optB86b-vdW predicts that a 3-layer stack of WS2 in AbA CaC AbA stacking (sites lettered from the bottom, anions in capitals) (remark: not checked against measurements) has a lattice constant set equal to that of the freestanding monolayer of 3.168 Å, an interlayer binding energy E_b per interface of 24.98 meV/Å^2, a Δφ (electrostatic potential in vacuum, above minus below) of 0.0 mV and a 2D sheet polarization normal to the plane (positive toward the top) of 0.000 pC/m.

r2SCAN+rVV10 predicts that WSe2 (6 ML, layer sequence AbA BcB AbA BcB AbA BcB) (atomic planes listed from the bottom, A/B/C for anions and a/b/c for cations) has a lattice constant set equal to that of the freestanding monolayer of 3.303 Å, a Δφ (electrostatic potential in vacuum, above minus below) of -47.4 mV and a 2D sheet polarization normal to the plane (positive toward the top) of -0.420 pC/m.

r2SCAN+rVV10 gives a 5-layer stack of MoS2 in AbA CaC BcB CbC BaB stacking (sites lettered from the bottom, anions in capitals) a lattice constant set equal to that of the freestanding monolayer of 3.171 Å.

rev-vdW-DF2 predicts that a stack of α-In2Se3 (fourfold side down), α-In2Se3 (fourfold side up) and α-In2Se3 (fourfold side down) (bottom to top) in AbBcA CaBbC AbBcA stacking (atomic planes listed from the bottom, A/B/C for anions and a/b/c for cations) (remark: not checked against measurements) has a lattice constant set equal to that of the freestanding monolayer of 4.057 Å, an interlayer binding energy E_b per interface of 16.32 meV/Å^2, a Δφ (electrostatic potential in vacuum, above minus below) of -1166.3 mV and a 2D sheet polarization normal to the plane (positive toward the top) of -10.327 pC/m.